Computed values

compound & space group & system & theory & surface energy σ [J/m²] \\
\hline
MgTiMo(PO4)3 & R3c & (01-12) surface & r2SCAN+U & 0.78 \\
LiAlS$_{2}$(1 0 1) & I$\bar{4}$2d & - & r2SCAN & 0.69 \\